Task: estimate the r2SCAN+SOC result for TaRuCu (space group I4mm).
Answer: average volume per atom 14.5 Å³/atom

Q: What does GGA-PBEsol give for Ba3ZrAl2O9 (space group P-3m1)?
A: The average volume per atom is 12.7 Å³/atom.

Q: What does r2SCAN+D3(BJ) give for SnSSe (space group P-3m1)?
A: The average volume per atom is 24.6 Å³/atom.

Q: What does r²SCAN give for IGZO (InGaZnO4) (space group R3m) (biaxially strained by -1% in the (0001) plane)?
A: The average volume per atom is 11.6 Å³/atom.

Q: What does GGA-PBEsol give for NaZnP (sodium zinc phosphide) (space group P63/mmc)?
A: The average volume per atom is 19.7 Å³/atom.

Task: estimate the PET-OMat-S (machine-learned potential) result for Mg5ZnO6 (magnesium zinc oxide) (space group P-3m1).
Answer: average volume per atom 9.7 Å³/atom

Q: What does r2SCAN+SOC give for intermetallic SrPd3Au2 (space group Cmmm)?
A: The average volume per atom is 19.6 Å³/atom.

Task: estimate the GGA-PBEsol result for TaRh2B4 (tantalum rhodium boride) (space group Immm) (+1.5% [001] uniaxial strain).
Answer: average volume per atom 9.4 Å³/atom

Task: estimate the r²SCAN result for intermetallic Ir2RhAl3 (space group Cmmm).
Answer: average volume per atom 13.3 Å³/atom

Task: estimate the r2SCAN+D3(BJ) result for ZrMoN2 (zirconium molybdenum nitride) (space group Pmmn).
Answer: average volume per atom 10.9 Å³/atom

Task: estimate the r²SCAN result for AlB4N5 (space group Imm2) (+2% biaxial strain in the (001) plane).
Answer: average volume per atom 6.9 Å³/atom

Task: estimate the PET-MAD-S 1.6 (machine-learned potential) result for intermetallic CuGaZn (space group P4/nmm).
Answer: average volume per atom 15.8 Å³/atom